Simulation summary

Formula, Case, Theory, Remark, Result
amorphous Ga-Zn mixed oxide with a molar Ga-to-Zn ratio of 1:1, "Ga atom (bonded to 4 O; to 5 O without the defect; 2.37 Å from the defect) at an O vacancy holding one H (charge +1; as H on metal; the missing O was bonded to 3 Ga; nearest metals Ga at 1.9 Å, Ga at 2.4 Å, Ga at 2.8 Å, Zn at 2.9 Å and Zn at 3.4 Å)", HSE06 on r2SCAN geometries, such values missed their lab check; a learned potential made the glass, ⁷¹Ga C_Q 42.4 MHz
amorphous Ga-Zn oxide (Ga:Zn = 2:1), "Ga atom (bonded to 4 O; 3.73 Å from the defect) at an O vacancy (charge 0; the missing O was bonded to 2 Ga and 1 Zn; nearest metals Ga at 1.4 Å, Ga at 1.6 Å, Zn at 2.4 Å, Ga at 3.1 Å and Ga at 3.3 Å)", r2SCAN meta-GGA, such values missed their lab check; a learned potential made the glass, ⁷¹Ga C_Q 21.8 MHz; electric-field-gradient (EFG) asymmetry η 0.83
amorphous In-Ga mixed oxide with a molar In-to-Ga ratio of 1:2, "Ga atom (bonded to 5 O; 3.89 Å from the defect) at interstitial H (charge -1; as H on metal; nearest metals Ga at 1.5 Å, In at 2.7 Å, Ga at 2.8 Å, Ga at 3.5 Å and Ga at 3.6 Å)", r2SCAN meta-GGA, such values missed their lab check; a learned potential made the glass; usually not the lowest form at this charge; includes a lasting rearrangement of the glass, ⁷¹Ga C_Q -24.4 MHz; electric-field-gradient (EFG) asymmetry η 0.73
amorphous Ga-Zn oxide (Ga:Zn = 5:1), "Ga atom (with a share of the trapped electrons; neighbours O at 1.85, 1.90 and 1.95 Å; nearest metal Ga at 2.39 Å; 1.49 Å from the defect) at an O vacancy (charge 0; the missing O was bonded to 3 Ga; nearest metals Ga at 1.5 Å, Ga at 1.6 Å, Ga at 2.8 Å, Ga at 3.1 Å and Ga at 3.7 Å)", r2SCAN meta-GGA, such values missed their lab check; a learned potential made the glass, ⁷¹Ga C_Q -28.4 MHz; electric-field-gradient (EFG) asymmetry η 0.60
amorphous InGaZnO_x (In/Ga/Zn molar ratio 1/4/1), "Ga atom (bonded to 4 O; to 5 O without the defect; 2.36 Å from the defect) at an O vacancy (charge +2; the missing O was bonded to 2 Ga and 1 Zn; nearest metals Ga at 2.1 Å, Ga at 2.4 Å, Ga at 2.8 Å, Ga at 3.0 Å and Zn at 3.2 Å)", r2SCAN meta-GGA, such values missed their lab check; a learned potential made the glass, ⁷¹Ga C_Q 21.7 MHz; electric-field-gradient (EFG) asymmetry η 0.83
amorphous InGaZnO_x (In/Ga/Zn molar ratio 2/3/1), "Ga atom (bonded to 4 O; 2.57 Å from the defect) at an O vacancy holding two H (charge +2; as one H on metal and a hydroxyl; the missing O was bonded to 2 In and 1 Ga; nearest metals Ga at 1.8 Å, In at 2.1 Å, In at 2.5 Å, Ga at 2.9 Å and Zn at 3.1 Å)", LAK on r2SCAN geometries, such values missed their lab check; a learned potential made the glass, ⁷¹Ga C_Q -10.7 MHz
amorphous Ga-Zn mixed oxide with a molar Ga-to-Zn ratio of 1:2, "Ga atom (bonded to 4 O; 3.32 Å from the defect) at an O vacancy holding one H (charge +1; as H on metal; the missing O was bonded to 1 Ga and 2 Zn; nearest metals Ga at 1.7 Å, Zn at 1.9 Å, Zn at 3.3 Å, Zn at 3.3 Å and Ga at 3.3 Å)", LAK on r2SCAN geometries, such values missed their lab check; a learned potential made the glass, ⁷¹Ga C_Q -20.5 MHz
amorphous Ga2O3, "Ga atom (bonded to 4 O; 3.15 Å from the defect) at interstitial H (charge -1; as a hydroxyl; nearest metals Ga at 2.4 Å, Ga at 2.6 Å, Ga at 2.8 Å, Ga at 2.8 Å and Ga at 2.9 Å)", r2SCAN meta-GGA, such values missed their lab check; a learned potential made the glass; metals trap two of the electrons, ⁷¹Ga C_Q 28.6 MHz; electric-field-gradient (EFG) asymmetry η 0.27
amorphous In-Ga mixed oxide with a molar In-to-Ga ratio of 1:5, "Ga atom (with a share of the trapped electrons; neighbours O at 1.88, 1.96, 2.02 and 2.06 Å; nearest metal Ga at 2.63 Å; 1.71 Å from the defect) at an O vacancy (charge 0; the missing O was bonded to 3 Ga; nearest metals Ga at 1.5 Å, Ga at 1.7 Å, Ga at 1.9 Å, Ga at 3.6 Å and Ga at 3.6 Å)", r2SCAN meta-GGA, such values missed their lab check; a learned potential made the glass, ⁷¹Ga C_Q -14.9 MHz; electric-field-gradient (EFG) asymmetry η 0.56
amorphous InGaZnO_x (In/Ga/Zn molar ratio 3/2/1), "Ga atom (neighbours O at 1.98, 2.01, 2.03, 2.07 and 2.32 Å; H at 1.59 Å; nearest metal In at 3.20 Å; 1.59 Å from the defect) at interstitial H (charge -1; as H on metal; nearest metals Ga at 1.6 Å, Ga at 2.9 Å, In at 3.0 Å, Zn at 3.5 Å and Ga at 3.5 Å)", r2SCAN meta-GGA, "such values missed their lab check; a learned potential made the glass; usually not the lowest form at this charge; the sign means little, as η is near 1", ⁷¹Ga C_Q -29.5 MHz; electric-field-gradient (EFG) asymmetry η 0.96
amorphous In-Ga mixed oxide with a molar In-to-Ga ratio of 2:1, "Ga atom (neighbours O at 1.89, 1.95, 1.97 and 1.98 Å; H at 1.65 Å; nearest metal Ga at 3.10 Å; 1.65 Å from the defect) at an O vacancy holding one H (charge +1; as H on metal; the missing O was bonded to 1 In and 2 Ga; nearest metals In at 1.6 Å, Ga at 1.9 Å, Ga at 3.2 Å, In at 3.2 Å and Ga at 3.3 Å)", r2SCAN meta-GGA, "such values missed their lab check; a learned potential made the glass; includes a lasting rearrangement of the glass; the sign means little, as η is near 1", ⁷¹Ga C_Q 9.7 MHz; electric-field-gradient (EFG) asymmetry η 0.92